DFT results

C2As4O4Se3 (space group C2/c)
functional: r2SCAN+D3(BJ)
mean distance from the As site to its 2 nearest neighbours: 2.052 Å